| Crystal | Space group | Theory | Computed band gap [eV] |
|---|---|---|---|
| NpTlSe$_{2}$Cl | P2$_{1}$/m | r2SCAN+rVV10 | 0.90 |
| TcRb$_{6}$F$_{12}$ | P-1 | HSE06 | 0.00 |
| NaZnSO$_{4}$F | C2/c | GW (G0W0 from r2SCAN) | 8.26 |
| Ag$_{2}$CuMg$_{8}$ | C2/m | r2SCAN | 0.00 |
| HfTe | P-6m2 | HSE06 | 0.00 |
| SnAuMgSc | Pmmm | HSE06 | 0.00 |
| InZn$_{2}$Ir$_{2}$NiZr$_{3}$ | Amm2 | r2SCAN | 0.00 |
| Ru$_{5}$CrSi$_{4}$ | P4/mmm | HSE06 | 0.00 |